DFT results

r2SCAN+rVV10 predicts that a free-standing (111) film of 5 cation layers cut from monoclinic (P21/c) ZrO2 (with 1 NH3 taken up on each face per 49 Å² cell) (remark: not checked against measurements; sensitive to the arrangement of H; the k-mesh can miss a band edge) has a χ (bulk CBM, two-surface average) of 1.92 eV.
r2SCAN+rVV10 predicts that an unsupported (-111) nanosheet comprising 5 cationic layers of m-HfO2 (P21/c) (peroxo groups on both surfaces from 4 additional O per 44 Å² on each) (remark: not checked against measurements; the k-mesh can miss a band edge) has a χ (bulk CBM, two-surface average) of 4.39 eV.
one-shot HSE06 on r2SCAN+rVV10 orbitals and geometries predicts that a free-standing (110) film of 8 cation layers cut from monoclinic (P21/c) Hf0.5Zr0.5O2 (Hf and Zr in alternate planes, with 3 × (O replaced by 2 F) on each face per 38 Å² cell) (remark: not checked against measurements; the k-mesh can miss a band edge) has a depth of the bulk conduction band minimum below the higher of the two surface vacuum levels of 5.12 eV and a bulk-based EA of the surface with the lower E_vac of 4.95 eV.
r2SCAN+rVV10 predicts that a freestanding (001)-oriented film of TiO2 in the α-PbO2 structure (Pbcn, 3 cation layers thick) (indices in the a, b, c = 4.5, 5.5, 4.9 Å setting, adsorbate-free) (remark: not checked against measurements; the k-mesh can miss a band edge) has a χ (bulk CBM, two-surface average) of 4.45 eV.